Simulation summary

[PET-OMAD-S (machine-learned potential)] TaNbO5 (No. 6), at 2.5 gigapascals: cell volume per atom = 13.6 A^3/atom
[r²SCAN+D3(BJ)] xenon (No. 229): cell volume per atom = 62.9 A^3/atom